Simulation summary

Fe2OF4 [I222, orthorhombic] / r2SCAN+U / density ρ 2.74 g/cc
Cu2Be3S5 [I-4m2] / DFT-PBE / density ρ 3.32 g/cc / energy relative to the most stable decomposition products 32 meV per atom / cohesive energy Ec 4.05 eV/atom / total DOS at the Fermi energy 0.39 per eV per atom
BaPbO2 [Cc, monoclinic] / r2SCAN+rVV10 / density ρ 7.89 g/cc / cohesive energy Ec 4.87 eV/atom
SrNi3O6 [P-31m, trigonal] / r2SCAN+rVV10 / density ρ 5.03 g/cc / energy relative to the most stable decomposition products 37 meV per atom / cohesive energy Ec 4.91 eV/atom
Sr2BiRhO6 [P2_1/c, monoclinic] / DFT-r2SCAN / density ρ 7.18 g/cc / cohesive energy Ec 4.73 eV/atom
hexagonal Pd2Ge / DFT-PBE / density ρ 10.26 g/cc / energy relative to the most stable decomposition products -71 meV per atom / cohesive energy Ec 4.25 eV/atom / total DOS at the Fermi energy 0.23 per eV per atom; vs expt.: density = 10.69 g/cm³ (Fe2P type, X-ray density)
NbOBr2 [C2, monoclinic] / r2SCAN+rVV10 / density ρ 4.89 g/cc / energy relative to the most stable decomposition products -40 meV per atom / cohesive energy Ec 4.92 eV/atom
scheelite-type BaMoO4 [I4_1/a, tetragonal] / r2SCAN+rVV10 / density ρ 5.00 g/cc / energy relative to the most stable decomposition products -92 meV per atom / cohesive energy Ec 6.06 eV/atom; vs expt.: density = 4.975 g/cm³ (scheelite)
Lu5Mn6C9 [I-43m, cubic] / DFT-r2SCAN / density ρ 8.75 g/cc / energy relative to the most stable decomposition products 52 meV per atom / cohesive energy Ec 5.79 eV/atom / total DOS at the Fermi energy 0.22 per eV per atom
TmMg3 [R-3m] / DFT-PBE / density ρ 4.05 g/cc / energy relative to the most stable decomposition products 12 meV per atom / total DOS at the Fermi energy 1.00 per eV per atom
BaCr2O4 [Fd-3m, cubic] / r2SCAN+U / density ρ 5.44 g/cc; vs expt.: BaCr2O4 (orthorhombic): density = 4.9 g/cm³
CsH4BO4 [I-4, tetragonal] / DFT-PBE / density ρ 2.93 g/cc / energy relative to the most stable decomposition products 40 meV per atom / cohesive energy Ec 4.35 eV/atom
GdPt2Cd5 [Immm] / DFT-r2SCAN / density ρ 10.78 g/cc / energy relative to the most stable decomposition products 35 meV per atom / cohesive energy Ec 3.06 eV/atom / total DOS at the Fermi energy 0.40 per eV per atom
LaSbTe [P4/nmm, tetragonal] / r2SCAN+rVV10 / density ρ 6.89 g/cc / energy relative to the most stable decomposition products 13 meV per atom / cohesive energy Ec 4.64 eV/atom / total DOS at the Fermi energy 0.15 per eV per atom
Cl2O3 [P2_1, monoclinic] / r2SCAN+D4 / density ρ 2.17 g/cc / energy relative to the most stable decomposition products 227 meV per atom
NaLiBa2F6 [Fm-3m, cubic] / DFT-r2SCAN / density ρ 5.12 g/cc / energy relative to the most stable decomposition products 44 meV per atom / cohesive energy Ec 4.90 eV/atom
Rb2Fe2O5 [I213] / r2SCAN+U / density ρ 3.68 g/cc / energy relative to the most stable decomposition products 206 meV per atom
Au2SiS4 [P2/m, monoclinic] / r2SCAN+rVV10 / density ρ 5.32 g/cc / energy relative to the most stable decomposition products 85 meV per atom / cohesive energy Ec 3.82 eV/atom
GdCuS2 [P2_1/c, monoclinic] / DFT-PBE / density ρ 6.17 g/cc / energy relative to the most stable decomposition products -16 meV per atom / cohesive energy Ec 4.73 eV/atom
LiMoO3 [R3c] / DFT-r2SCAN / density ρ 4.90 g/cc / cohesive energy Ec 5.34 eV/atom / total DOS at the Fermi energy 0.288 per eV per atom
NaLaTi2O6 [R32] / DFT-r2SCAN / density ρ 5.10 g/cc / cohesive energy Ec 6.45 eV/atom
YF5 [Cmmm, orthorhombic] / DFT-PBE / density ρ 3.49 g/cc / energy relative to the most stable decomposition products 37 meV per atom / cohesive energy Ec 4.37 eV/atom
Cr2O(PO4) [C2/c, monoclinic] / r2SCAN+U / density ρ 3.99 g/cc / energy relative to the most stable decomposition products 38 meV per atom
BaO2 [P6_3/mmc, hexagonal] / DFT-r2SCAN / density ρ 4.75 g/cc / cohesive energy Ec 4.59 eV/atom; vs expt.: BaO2 (tetragonal, I4/mmm): density = 5.43 g/cm³
SrSb2O6 [P6_3/mcm, hexagonal] / DFT-r2SCAN / density ρ 5.40 g/cc / energy relative to the most stable decomposition products -100 meV per atom / cohesive energy Ec 4.74 eV/atom
LaMgIrIn4 [P4/mmm] / DFT-r2SCAN / density ρ 8.03 g/cc / energy relative to the most stable decomposition products 48 meV per atom / cohesive energy Ec 3.67 eV/atom / total DOS at the Fermi energy 0.35 per eV per atom
NaNiF3 [Pnma, orthorhombic] / r2SCAN+U / density ρ 4.08 g/cc / energy relative to the most stable decomposition products -33 meV per atom
Cs2LiAlF6 [Fm-3m, cubic] / DFT-r2SCAN / density ρ 4.50 g/cc / energy relative to the most stable decomposition products 77 meV per atom / cohesive energy Ec 4.56 eV/atom
Y3Au3Sb4 [I-43d, cubic] / DFT-r2SCAN / density ρ 9.19 g/cc / energy relative to the most stable decomposition products -44 meV per atom / cohesive energy Ec 4.21 eV/atom; vs expt.: density = 9.35 g/cm³ (directly measured density)
chalcopyrite MgSiP2 / DFT-r2SCAN / density ρ 2.28 g/cc / energy relative to the most stable decomposition products -77 meV per atom / cohesive energy Ec 3.81 eV/atom; vs expt.: density = 2.29 g/cm³ (chalcopyrite, from lattice constants)
LiBiCr2O6 [R3, rhombohedral] / DFT-r2SCAN / density ρ 6.59 g/cc / energy relative to the most stable decomposition products 157 meV per atom / cohesive energy Ec 4.66 eV/atom / total DOS at the Fermi energy 0.36 per eV per atom
BeMnAlO4 [Pnma] / r2SCAN+U / density ρ 4.15 g/cc